DFT results

- KGaSnS4 (I-4), +1.5% isotropic strain within the (001) plane: DFT-PBEsol energy difference ΔE with respect to the unstrained lattice 1.523 meV per atom, ⟨σ∥⟩ (tension positive) 0.582 GPa
- indium antimonate (Cmcm): MACE-MPA-0 (machine-learned potential) (remark: without LO-TO splitting) highest Γ-point phonon frequency 754 cm^-1
- magnesium stannide (P63/mmc), in the unit cell of Mg2Ga: PBEsol+D3 (remark: doubtful) density of states within about 0.2 eV of the Fermi energy 0.360 states/eV per atom
- LaCo (R-3m): PET-OMat-S (machine-learned potential) lowest Γ-point phonon frequency excluding acoustic modes (imaginary reported as negative) 30.63 cm^-1